| Compound | Space group | Case | Theory | Remark | Result |
|---|---|---|---|---|---|
| wurtzite AlN with 25% Zn and 25% Hf on the cation sublattice | - | stress-free, one quasi-random Al24Zn12Hf12N48 cell, single domain | r2SCAN+rVV10 | not checked against measurements | C11 284 GPa; C12 143 GPa; C13 128 GPa; C33 199 GPa; C44 87 GPa |
| gas-phase reaction WF5(NiPr2) → WF5 + NiPr2 | - | - | ωB97M(2)//PBE0-D3(BJ) | not checked against measurements | BDE at 298 K 308.5 kJ/mol |
| N2H4/C54-TiSi2(001) adsorption system with a bare substrate | - | coverage 0.64 per nm², intact | r2SCAN+rVV10 | the thin slab distorts; the surface is metastable, as it has a lower form | total Bader charge summed over the adsorbate atoms, net of nuclear charge 0.02 e; work function change upon adsorption -0.18 eV |
| the reaction CH3C(CH)CH* → CH3CCH* + CH* on Mo(110) | - | - | harmonic transition-state theory on rev-vdW-DF2 | this method missed its lab check on barriers | decadic logarithm of the forward rate coefficient in s⁻¹ at 200 °C 10.3; decadic logarithm of the forward rate coefficient in s⁻¹ at 300 °C 10.7; decadic logarithm of the forward rate coefficient in s⁻¹ at 400 °C 11.0; log10 of the reverse rate constant in s⁻¹ at 300 °C, per site at unit coverages 0.2 |
| Cl/Ru(0001) with 4.0 Cl atoms nm⁻² adsorbed on the originally clean surface | - | reaction Cl(g) → Cl(surface), 0.76 nm² cell | rev-vdW-DF2//r2SCAN+rVV10 | r2SCAN+rVV10 missed its lab check | avg. reaction energy, zero to current coverage -3.97 eV |
| amorphous InGaZnO4 of low density (5.24 g/cm³) | - | O atom (bonded to 1 In, 1 Ga and 2 Zn; 2.89 Å from the defect) at interstitial H (charge -1; as H on metal; nearest metals Zn at 1.7 Å, Zn at 1.8 Å, Zn at 2.9 Å, In at 3.0 Å and Ga at 3.6 Å) | HSE06 on r2SCAN geometries | such values missed their lab check; a learned potential made the glass; usually not the lowest form at this charge; includes a lasting rearrangement of the glass | ¹⁷O quadrupolar coupling constant C_Q -2.13 MHz |
| Pt5GaP | P4/mmm | r2SCAN structure | r2SCAN+SOC + Boltzmann transport with a constant mean free path | the same calculation in r2SCAN missed its lab check; the lattice has imaginary phonons at 295 K in one or more functionals; a component's sign depends on the scattering that is assumed | ordinary Hall coefficient for B ∥ a and ω_cτ ≪ 1 at 295 K (R_H < 0 for electrons) -2.98 ×10⁻¹⁰ m³/C; low-field ordinary R_H (295 K, H ∥ c) 13.3 ×10⁻¹⁰ m³/C; ordinary ⟨R_H⟩ (295 K, B → 0, orientation average) 2.45 ×10⁻¹⁰ m³/C |
| TiO2 in the rutile structure with Mg on 1 of the Ti sites and 1 O site left vacant in 8 formula units | - | lowest arrangement found, (001) film at -2% biaxial strain, space group Cm, the ideal rutile cell's axes a ≤ b | LDA | not checked against measurements | lattice parameter a 4.474 Å; b-axis lattice constant 4.474 Å; lattice constant c 2.995 Å; volume per formula unit 29.97 Å^3; largest deviation of α, β or γ from 90° 1.5 deg |
| the gas-phase dissociative electron attachment e⁻ + SiH(OMe)3 → Si(OMe)3⁻ + H | - | - | B2GP-PLYP-D3(BJ)//ωB97X-D3(BJ) | not checked against measurements | 0 K thermochemical threshold energy 2.75 eV |
| otherwise H-terminated 4H-SiC(000-1) with bilayer steps | - | reaction CH3* + H* → CH4(g) (recombinative desorption) at an atom of a step's edge and the lower terrace's nearest (Si-CH3 and C-H), 2.62 nm² cell | RPBE//r2SCAN+rVV10 | r2SCAN+rVV10 missed its lab check on barriers; a state with two lone dangling bonds may have a lower, spin-polarized form | ΔE‡ 3.10 eV; barrier for the back reaction of the adsorbed products 0.48 eV; overall barrier height, largest energy difference between any state and a later, higher one, counting desorption 3.10 eV |
| amorphous HfO2 with 6.7 OH/nm² | - | reaction [C4H10N]* + HfCl4 → Cl* + [C4H10N]HfCl3 at a full inhibitor layer of butylamine (bound by BuNH2 + OH* → C4H10N* + H2O; 4.2 per nm²), less one molecule per cell,, 1.19 nm² cell | optB88-vdW//r2SCAN+rVV10 | not checked against measurements; one patch of a glass that a learned potential made | ΔE, separated reactants → separated products -0.11 eV |
| one Na atom on free-standing monolayer 1H-WS2 with one W vacancy | - | - | rev-vdW-DF2 on r2SCAN+rVV10 geometries | the same calculation in r2SCAN+rVV10 missed its lab check | −ΔE_ads at the most stable site, relative to the free atom 2.69 eV; E_TS − E_free atom for penetration through the sheet -1.52 eV; energy change from an adatom on the pristine sheet to the most stable site -1.93 eV; energy difference between the penetration transition state and an adatom on the pristine sheet, positive if the transition state is higher -0.76 eV |